Simulation summary

RPBE gives diffusion of the Si self-interstitial along the (112)[1-10] symmetric tilt grain boundary in C11b MoSi2 (remark: not checked against measurements) a defect segregation energy, E_seg, from the MoSi2 bulk to the boundary (negative for attraction) of -4.27 eV.
PBEsol gives diffusion of the Si vacancy along the coincidence interface of tetragonal MoSi2(110) with Ti-terminated TiN(111) (4:9 coincidence cell, rotation angle 0.1°, TiN strained by 0.9% and 0.6%) (remark: the same calculation in r2SCAN missed its lab check; an idealized interface) a defect segregation energy, E_seg, from the MoSi2 bulk to the boundary (negative for attraction) of -1.35 eV.
RPBE gives diffusion of the Mo self-interstitial along the coincidence interface of tetragonal MoSi2(110) with β-Si3N4(0001) (3:1 coincidence cell, rotation angle 29.9°, Si3N4 strained by 3.1% and 2.8%) (remark: the same calculation in r2SCAN missed its lab check; an idealized interface; metastable, as the host can rebuild around the defect) a defect segregation energy, E_seg, from the MoSi2 bulk to the boundary (negative for attraction) of -6.69 eV.
PBEsol predicts that diffusion of the Mo vacancy along the coincidence interface of tetragonal MoSi2(110) with Ta-terminated WC-type TaN(0001) (4:9 coincidence cell, rotation angle 0.1°, TaN strained by 2.8% and 2.5%) (remark: the same calculation in r2SCAN missed its lab check; an idealized interface) has a defect segregation energy, E_seg, from the MoSi2 bulk to the boundary (negative for attraction) of -2.12 eV.
r2SCAN predicts that diffusion of the Mo vacancy along the coincidence interface of tetragonal MoSi2(110) with bcc Ta(110) (near-coincidence match 3:7, rotated through 24.7°, Ta layer strained in plane by 1.4% and -3.1%) (remark: this method missed its lab check; an idealized interface) has a defect segregation energy, E_seg, from the MoSi2 bulk to the boundary (negative for attraction) of -1.22 eV.